Simulation summary

Calculations on α-RbN3 (I4/mcm) with HSE06 yield a unit-cell edge length a of 6.376 Å and a c-axis lattice parameter of 7.607 Å. In the lab, it shows a = 6.36 Å (I, tetragonal, 298 K).